Calculated properties

Ti3CN2 in #12 | DFT (r2SCAN) | energy of formation -1.70 eV/atom
Sr2TiRuO6 in P4/mmm, on the lattice of Sr2HfRuO6 | DFT (PBEsol) | net moment 0.09 μB/atom
SnSiS4 in #3 | PBE+D3 | volume 24.8 Å³/atom
beta-Ta in P42/mnm, +0.5% biaxial strain in the (001) plane | DFT (PBE) | density of states within about 0.4 eV of the Fermi level 0.880 states/eV per atom | energy relative to the unstrained cell 0.807 meV/atom | mean in-plane stress, positive in tension 1.420 GPa